Computed values

Compound, Space group, System, Functional, Remark, Result
ferroelectric LiTaO3, R3c, Pd on Ta's site, r2SCAN with HSE06 band edges, less sure for a partly filled d or f shell; the host's gap is unsure, (−3/−4) thermodynamic transition level above the valence band edge 4.83 eV; (−3/−4) thermodynamic transition level below the conduction band edge 0.61 eV
"molecular N2 trapped interstitially in an amorphous In/Ga/Zn oxide, In:Ga:Zn = 1:1:2", -, mean of void-adjacent sites, HSE06 + transition-state theory with r2SCAN prefactors, a learned potential made the glass; not checked against measurements; a lower hop is often missed; one hop doesn't show how mobile it is, "log₁₀(k/s⁻¹) of the lowest-barrier N2 migration hop at 100 °C, q = 0 -14.0; log₁₀(k/s⁻¹) of the lowest-barrier N2 migration hop at 250 °C, q = 0 -6.3; log₁₀(k/s⁻¹) of the lowest-barrier N2 migration hop at 400 °C, q = 0 -2.1"
F⁻-mediated oxidation of the Si-Si linkage of cluster SiF3-SiH3 (silicon model) by H2O2 in H2O, -, "1 mol dm⁻³ preassociated etchant, 3 further water molecules treated explicitly, oxidation in more than one elementary step", PBE0-D3(BJ)/SMD//B3LYP-D4, this method missed its lab check, "ΔG(separated reactants → reactant complex) at 25 °C 25.0 kJ/mol; Gibbs energy change from the separated reactants to the first intermediate (adduct) at 25 °C -25.2 kJ/mol; Gibbs free energy of the second intermediate (adduct) relative to the separated reactants at 25 °C 20.6 kJ/mol; TS3 ΔG relative to infinitely separated reactants, Si-O bond formation, Si-Si bond cleavage, O-O bond cleavage and H transfer, 25 °C 27.1 kJ/mol; Gibbs free energy change from the separated reactants to the product complex at 25 °C -541.8 kJ/mol"
c-In2O3, -, "substitutional nitrogen impurity at the oxygen site neighboring a substitutional silicon impurity at the indium site (N_O–Si_In), charge +4, C1 symmetry, local vibrational mode: the 6th highest of 6 found about its light atoms", r²SCAN, "its lab check passed, but had no case like this; the defect has a further local mode, which wasn't calculated; may lie within the host's longitudinal optical band", change in harmonic wavenumber when the defect's silicon-28 atom is replaced by silicon-30 -3.7 cm^-1; harmonic ¹⁴N → ¹⁵N isotope shift for the defect N atom -6.2 cm^-1; ¹⁶O → ¹⁸O isotope shift of the harmonic frequency for an O atom 1.49 Å from the defect N atom -6.6 cm^-1
reaction Cu(hfac)(cod)* → Cu(cod)* + hfac* on Al-terminated θ-CuAl2(001) precovered with 3.8 C2H5 per nm², -, "1.83 nm² cell, cod: 1,5-cyclooctadiene, hfac: hexafluoroacetylacetonate", optB88-vdW//rev-vdW-DF2, "the same calculation in rev-vdW-DF2 missed its lab check on clean surfaces' barriers; the layer rearranges into a higher form than its reference, and a lower one may exist; an adsorbed state may be short-lived; it may split as it lands", barrier height from the adsorbed reactant to the transition state 0.16 eV
reactant complex of the gas-phase oxidative addition Rh(C2H4)Cp + SiHCl3 → RhH(SiCl3)(C2H4)Cp, -, singlet spin state, ωB97X-D3(BJ), -, entropy relative to the separated reactants at 298 K and 1 bar -170.2 J/(mol K); Rh–Cl distance for the extra bond between the two reactants 2.43 Å; Mayer bond order for the additional inter-reactant Rh-Cl bond 0.37; q_Hirshfeld (first reactant fragment) -0.07 e
tantalum nitride TaN, "Fm-3m, no. 225", "freestanding 1.87-nm-thick (110)-oriented thin film, thickness of 12 atomic planes", r²SCAN, "magnetic here, unlike the bulk, perhaps spuriously", relaxed interlayer distance between layers 1 and 2 from the top 1.404 Å; relaxed interlayer distance between layers 2 and 3 from the top 1.590 Å; relaxed interlayer distance between layers 3 and 4 from the top 1.559 Å
LaCl3 (10-10), -, "reaction La* + Cl* + Hdmae(g) → La(dmae)* + HCl(g) (dmae = 2-dimethylaminoethoxide) at a top La atom (originally bonded to 8 Cl), A = 1.96 nm² per surface cell", rev-vdW-DF2//r2SCAN+rVV10, not checked against measurements, ΔE of ligand uptake -0.28 eV
polar orthorhombic (Pca21) ZrO2 with La on 6.25% of the cation sites and Nb on 6.25% of the cation sites, -, "(001) film at 0% biaxial strain, one quasi-random Zr28La2Nb2O64 cell, uniform polarization reversal with oxygen crossing the cation planes, through Pbcm", HSE06 on r2SCAN+rVV10 geometries, -, theoretical bandgap energy (at the transition state) 4.7 eV
CHC(O)O* dissociation into CO2* and CH* on Pt(111), -, -, harmonic transition-state theory on r2SCAN+rVV10//rev-vdW-DF2, the same calculation in rev-vdW-DF2 missed its lab check on barriers, "log₁₀ of the forward rate constant kf (s⁻¹) at 200 °C 6.8; log₁₀ of the forward rate constant kf (s⁻¹) at 300 °C 8.0; log₁₀ of the forward rate constant kf (s⁻¹) at 400 °C 8.9; log₁₀(k_−1/s⁻¹), reverse step, per site with θ = 1 for each reacting adsorbate, T = 300 °C -4.3"
an O vacancy with added S near the interface of amorphous Al2O3 on amorphous InGaZnO4, -, 5.1 Å into the amorphous Al2O3 from interface 1, HSE06, one site in one model; a metastable level; the glass itself may hold the carrier; this method missed its lab check, +3/+2 trap level above the valence band edge of amorphous InGaZnO4 0.40 eV
Ga-Zn-O in the amorphous phase (Ga:Zn at. ratio 2:1), -, "O atom (bonded to 2 Ga and 1 Zn; 3.02 Å from the defect) at an O vacancy holding one H (charge +1; as H on metal; the missing O was bonded to 3 Ga; nearest metals Ga at 1.7 Å, Ga at 2.1 Å, Ga at 3.0 Å, Ga at 3.0 Å and Zn at 3.1 Å)", r²SCAN, such values missed their lab check; a learned potential made the glass, ¹⁷O quadrupole coupling C_Q (eQV_zz/h) 5.87 MHz; asymmetry ηQ of the quadrupole coupling tensor 0.37
Nb in place of one N atom in the top plane of the TiN(100) surface, -, Nb relaxes off the site, rev-vdW-DF2, this method missed its lab check on pure metals, "defect formation energy of substitutional Nb at N site, referenced to elemental solid Nb and gaseous NH3 minus 3/2 H2 5.35 eV; impurity segregation energy, E(this site) − E(same site type 4.3 Å deep) -5.46 eV"
α-cristobalite SiO2(101) slab bearing 4.9 single silanols (≡Si-OH) per square nanometer of surface, -, "band of the antisymmetric Si-O stretch of O bonded to two Si (one mode per cell) at the reacting site before the step O-SiMe3* + [AlMe2(OiPr)]2 → O-Al2Me3(OiPr)2* + SiMe4 (earlier: SiMe3(NMe2) binds at O-H and loses NMe2 as HNMe2), A_cell = 1.6 nm²", r2SCAN+rVV10, not checked against measurements, IR intensity per cell from the dynamic dipole normal to the surface 350 km/mol
low-density amorphous InGaZnO4 (5.24 g/cm³), -, "O atom (bonded to 2 In, 1 Ga and 1 Zn; 2.61 Å from the defect) at an O vacancy with one H 2.5 Å away (charge -1; as H on metal; the missing O was bonded to 2 In and 2 Zn; the metals nearest to the vacant site are In at 1.7 Å, Zn at 1.8 Å, In at 2.1 Å, Zn at 2.3 Å and Ga at 3.4 Å)", r²SCAN, "not checked against measurements; a learned potential made the glass; it may ionize in a larger cell; metals trap two of the electrons, and in HSE06 such forms are almost never as stable as charge +1; without the cell's charged background, about 0.2 eV higher per unit of positive charge; with the core hole its sign may differ", "ΔEB(O 1s, initial state) with respect to the pristine-film O average -0.25 eV; O 1s binding energy shift in the initial-state approximation, relative to the same atom without the defect -0.34 eV"
diamond cubic Si, Fd-3m, "Pt on Si's site next to interstitial Li, in its lowest form at each charge", DD-r2SCAN, the spin is unsure, "relaxation volume in charge state -1 with the Fermi level at the valence band maximum 4.8 Å^3; relaxation volume for q = -1, EF at the CBM 7.5 Å^3; biaxial strain coefficient of the defect formation energy ((001) plane, tensile positive), lowest value over all orientations, charge state -1, Fermi energy at the valence-band edge -73 meV/%; biaxial strain coefficient of the defect formation energy ((001) plane, tensile positive), highest value over all orientations, charge state -1, Fermi energy at the valence-band edge -20 meV/%; dE_f/dε for uniaxial stress ∥ [110] (ε > 0 in tension, q = -1, EF = E_VBM, min. over orientations) -76 meV/%; formation energy change per unit tensile strain under [110] uniaxial stress, highest value over orientations, q = -1, EF at the valence band maximum 8 meV/%"
an uncharged 180° domain wall in an NbOI2-type monolayer of TiOBr2, -, "started between two chains, two walls per 2 cells", GGA-PBEsol, "not checked against measurements; the wall may be at a saddle, and functionals differ widely", DW energy EDW (negative if the striped state is preferred) 0.50 meV/Å; maximum polar displacement between domain walls normalized to the single-domain value 1
Sb on a Si site at the Si-terminated CoSi2(111)/N-terminated wurtzite AlN(000-1) coincidence interface, -, "solute replacing Si, d = 1.0 Å from the interface plane, solute density 1/1.10 nm⁻², coincidence cell 9:13, twist 13.9°, ε(AlN) = 0.7%, 0.7%", r²SCAN, "not checked against measurements; an idealized interface, with no sites tried inside the AlN", "bulk-to-segregation-site energy difference for the solute, substitutional in bulk CoSi2 as reference (negative = exothermic segregation) -0.20 eV"
Zn2SnO4 (P4122) with H on 3.12% of the O sites (1.5×10²¹ cm⁻³), -, "periodic array of neutral dopants, site beside 3 Zn and 1 Sn, at the undoped r2SCAN lattice, site symmetry 1, no spin-orbit coupling", r²SCAN, not checked against measurements, "ratio of doped to pristine band group velocity at the Fermi level, with supercell folding corrected for 0.83; unfolded spectral weight at the Fermi level 78 %; H character of the band at the Fermi surface 1.1 %; site-projected band weight at the Fermi surface (replaced atom, before doping) 1.7 %"
bare Cu(100), -, "band of the umbrella of CH3 bonded to Si (3 modes per cell) at the reacting site after the step SiMe3(NMe2) → SiMe3* + NMe2*, 1.0 nm² cell", GGA-PBEsol, such values missed their lab check in r2SCAN+rVV10; the product may have lower forms, harmonic freq. (intensity-weighted avg.) 1187 cm^-1
TiSi2, Fddd, "randomly placed Nb atoms on Ti sites, 2.9 per 100 lattice sites, or 9% of the Ti sites", GGA-PBEsol, -, smallest nearest-neighbour separation between niobium atoms 3.19 Å; closest Nb···Ti contact 3.17 Å; closest Nb···Si contact 2.56 Å; smallest nearest-neighbour separation between titanium atoms 3.17 Å; closest Ti···Si contact 2.52 Å; smallest nearest-neighbour separation between silicon atoms 2.50 Å
bare Mo(110), -, "band of the in-plane vibration of H bonded to three Mo (mixed with the up-and-down vibration of H bonded to three Mo; 2 modes per cell) at the reacting site after the step BH3 → BH2* + H*, 1.1 nm² cell", rev-vdW-DF2, not checked against measurements; the product may have lower forms, IR intensity per cell from the dynamic dipole normal to the surface 0.3 km/mol
2H-AlN, -, "substitutional scandium impurity at the aluminum site neighboring an aluminum monovacancy (Sc_Al–V_Al), charge q = -1, electron spin 1, symmetry ≈ Cs", HSE06, -, total aluminum spin population 0.01 electrons; total nitrogen spin population 1.98 electrons; total scandium spin population 0.00 electrons
free-standing (101) slab of polar orthorhombic (Pca21) ZrO2 with 6 cation layers, -, "polar axis along c, 3 H2O adsorbed on each surface and 1 H⁺ transferred from the positive to the negative surface per 37 Å² cell", HSE06 on r2SCAN+rVV10 geometries, not checked against measurements; sensitive to the arrangement of H; the k-mesh can miss a band edge, ionization energy (IE) of the surface toward which the polarization points 6.26 eV; electron affinity of the positive polar surface 0.95 eV; electron affinity (EA) on the face with negative polarisation charge 1.22 eV